Simulation summary

Task: estimate the Boltzmann equation in PET-OMat, on a structure that the potential relaxed and DFT didn't result for Ca₂LaRuO₆ in Pc (temperature: 300).
Answer: mean ratio of phonon linewidth to phonon frequency at 300 K from the Boltzmann equation with MLIP force constants 4.02 %, MLIP-BTE fraction of phonon thermal conductivity arising from intermode tunneling at 300 K 27.96 %, relative contribution of four-phonon processes to the scattering of heat-carrying modes at 300 K, from the Boltzmann transport equation with a machine-learned potential 11.4 % and thermal-conductivity-weighted median phonon mean free path at 300 K from the BTE with a machine-learning interatomic potential 14.7 nm

Task: estimate the Boltzmann equation in PET-OMat, on a structure that the potential relaxed and DFT didn't result for V₃Si₂O₈ in P2₁/c (temperature: 300, grain: 20).
Answer: mean ratio of phonon linewidth to phonon frequency at 300 K from the Boltzmann equation with MLIP force constants 1.00 %, MLIP-BTE fraction of phonon thermal conductivity arising from intermode tunneling at 300 K 3.00 %, relative contribution of four-phonon processes to the scattering of heat-carrying modes at 300 K, from the Boltzmann transport equation with a machine-learned potential 3.0 % and thermal-conductivity-weighted median phonon mean free path at 300 K from the BTE with a machine-learning interatomic potential 55.4 nm

Task: estimate the Boltzmann equation in PET-OMat, on a structure that the potential relaxed and DFT didn't result for FeAs₂O₆ in P3̄1m (temperature: 300).
Answer: mean ratio of phonon linewidth to phonon frequency at 300 K from the Boltzmann equation with MLIP force constants 1.10 %, MLIP-BTE fraction of phonon thermal conductivity arising from intermode tunneling at 300 K 3.00 %, relative contribution of four-phonon processes to the scattering of heat-carrying modes at 300 K, from the Boltzmann transport equation with a machine-learned potential 5.0 % and thermal-conductivity-weighted median phonon mean free path at 300 K from the BTE with a machine-learning interatomic potential 33.5 nm

Q: What does Boltzmann equation in PET-OMat, on a structure that the potential relaxed and DFT didn't give for NaGd₂Se₃ in C2/m (temperature: 300)?
A: The mean ratio of phonon linewidth to phonon frequency at 300 K from the Boltzmann equation with MLIP force constants is 1.48 %, the relative contribution of four-phonon processes to the scattering of heat-carrying modes at 300 K, from the Boltzmann transport equation with a machine-learned potential is 8.1 % and the thermal-conductivity-weighted median phonon mean free path at 300 K from the BTE with a machine-learning interatomic potential is 70.0 nm.

Task: estimate the Boltzmann equation in PET-OMat, on a structure that the potential relaxed and DFT didn't result for fergusonite GdNbO₄ (temperature: 300, grain: 20).
Answer: mean ratio of phonon linewidth to phonon frequency at 300 K from the Boltzmann equation with MLIP force constants 3.44 %, MLIP-BTE fraction of phonon thermal conductivity arising from intermode tunneling at 300 K 14.17 %, relative contribution of four-phonon processes to the scattering of heat-carrying modes at 300 K, from the Boltzmann transport equation with a machine-learned potential 13.1 % and thermal-conductivity-weighted median phonon mean free path at 300 K from the BTE with a machine-learning interatomic potential 8.3 nm

Q: What does Boltzmann equation in PET-OMat, on a structure that the potential relaxed and DFT didn't give for FeTiO3 in P-1 (temperature: 300, grain: 50)?
A: The mean ratio of phonon linewidth to phonon frequency at 300 K from the Boltzmann equation with MLIP force constants is 3.83 %, the MLIP-BTE fraction of phonon thermal conductivity arising from intermode tunneling at 300 K is 12.19 %, the relative contribution of four-phonon processes to the scattering of heat-carrying modes at 300 K, from the Boltzmann transport equation with a machine-learned potential is 6.4 % and the thermal-conductivity-weighted median phonon mean free path at 300 K from the BTE with a machine-learning interatomic potential is 17.6 nm.

Task: estimate the Boltzmann equation in PET-OMat, on a structure that the potential relaxed and DFT didn't result for TiV₂O₄ in C2/m (temperature: 300).
Answer: mean ratio of phonon linewidth to phonon frequency at 300 K from the Boltzmann equation with MLIP force constants 2.45 %, MLIP-BTE fraction of phonon thermal conductivity arising from intermode tunneling at 300 K 3.22 %, relative contribution of four-phonon processes to the scattering of heat-carrying modes at 300 K, from the Boltzmann transport equation with a machine-learned potential 8.5 % and thermal-conductivity-weighted median phonon mean free path at 300 K from the BTE with a machine-learning interatomic potential 22.3 nm